| Formula | Functional | Specific interface energy γ_i [J m-2] |
|---|---|---|
| Ti2Ga/SiGe(110) metal-semiconductor junction | DFT (r2SCAN) | 0.46 |
| VPt3 on CdSe(000-1) | DFT (r2SCAN) | 1.04 |
| PdH on SiGe(001) | DFT (r2SCAN) | -0.86 |
| ZrC on InP(001) | DFT (r2SCAN) | 0.12 |
| ZrB2/O-terminated diamond(111) metal-semiconductor junction | DFT (r2SCAN) | -5.50 |
| V3Rh on AlGaN2(0001) | DFT (r2SCAN) | 0.93 |
| ScB12/GaN(000-1) metal-semiconductor junction | DFT (r2SCAN) | 0.37 |
| Nb2Se on CdS(0001) | DFT (r2SCAN) | -0.22 |
| LaRh3/6H-SiC(0001) metal-semiconductor junction | DFT (r2SCAN) | 0.42 |
| VPd3/4H-SiC(000-1) metal-semiconductor junction | DFT (r2SCAN) | 0.91 |
| YGa6/Ge(110) metal-semiconductor junction | DFT (r2SCAN) | 0.26 |
| Nb3Pt on diamond(001) | DFT (r2SCAN) | 3.58 |